DFT (PBEsol) predicts that NiB in Cmcm (-1.5% uniaxial strain along [010]) (remark: without LO-TO splitting) has a highest optical phonon frequency at Γ of 795 cm^-1.
PET-OMAD-S+D3(BJ) (machine-learned potential) predicts that tetragonal ordered In0.25Ga0.75Sb in #121 has an enthalpy of formation of -0.04 eV/atom.
PET-OMat-S (machine-learned potential) gives rhombohedral ordered Ca2AsCl0.5I0.5 in #166 an enthalpy of formation of -1.58 eV/atom.
r2SCAN meta-GGA gives LuScTa2O8 in I-4m2 (remark: without LO-TO splitting) a highest optical phonon frequency at Γ of 963 cm^-1.